Sr2ZrPbO6 (strontium zirconium lead oxide) (Pmm2) by SCAN (remark: doubtful: it includes the strain energy of another functional's geometry) → formation energy -2.74 eV/atom
AlP (aluminum phosphide) (P6_3mc), same cell size and shape as AlAs by PBE → elastic constant C33 118.7 GPa, elastic constant C44 37.16 GPa, ν (Hill average) 0.152, longitudinal wave velocity of the polycrystalline aggregate 7.143 km/s, transverse acoustic velocity v_T in polycrystalline form 4.575 km/s, θ_D from elastic constants 522.0 K; vs observed: unstrained AlP (F-43m): Debye temperature 687 K (300 K)
MgZnSe2 (magnesium zinc selenide) (P3m1), +0.8% biaxial strain parallel to (0001) by PBEsol+D3(BJ) → lowest zone-center optical phonon frequency (negative if imaginary) 47.70 cm^-1
TiMo2ReS8 (titanium molybdenum rhenium sulfide) (Imm2) by PBE+D3(BJ) → maximum distance from Ti to its first-shell neighbors 2.433 Å